Computed values

buetschliite-type K2Mn(SeO3)2 by r2SCAN+U → net magnetic moment 0.0 μB/atom
intermetallic YMgAgAu in F-43m by r²SCAN → reflectance (450 nm) 33 %, reflectance (550 nm) 54 %, reflectance (633 nm) 74 %, reflectance (650 nm) 75 %
Al2Ge2O7 in C2/c by r²SCAN → elastic constant (C46) -1.3 GPa
CsVP2O7 in P21/c by r2SCAN+U → bulk modulus 63 GPa